Computed values

crystal  system  functional  remark  Hf–Ge distance for the 3 nearest Ge atoms among the neighbors of Hf and of its initial site [angstrom]  hafnium–germanium separation for the 4th to 6th nearest Ge atoms in the combined coordination environment of Hf and its original site [angstrom]  hafnium–germanium separation for the 7th to 9th nearest Ge atoms in the combined coordination environment of Hf and its original site [angstrom]  distance r(Hf–Ge) to the 10th nearest Ge (counting atoms neighbouring Hf or its site before relaxation) [angstrom]
Ge-I  substitutional Hf, uncharged defect, hafnium relaxed away from the ideal site, effectively an interstitial with an adjacent vacancy  PBEsol  rough, as its electronic state depends on the k-points  2.65  2.67  2.98  4.29